Task: estimate the BEEF-vdW on rescaled rev-vdW-DF2 geometries result for the As_Al defect in the topmost plane of the Al-terminated (100) surface of NiAl (remark: the same calculation in rev-vdW-DF2 missed its lab check on pure metals; the clean slab may be magnetic; metastable, as the impurity lies lower away from the site).
Answer: substitutional impurity formation energy (μ_As set by gaseous AsH3 minus 3/2 H2, μ_Al by bulk solid Al) -0.82 eV